First-principles data

alpha-Al2O3 (No. 167), Ru in an interstitial position, charge 0, spin 1, about S6 symmetry, nucleus: Ru with 2 Al at 2.20 Å and 6 O at 2.22 Å, part of the defect and with the most spin by DD-PBE0 on HSE06 geometries (remark: not checked against measurements; the ground state is unsure) → quadrupole coupling eQVzz/h of ¹⁰¹Ru 147 MHz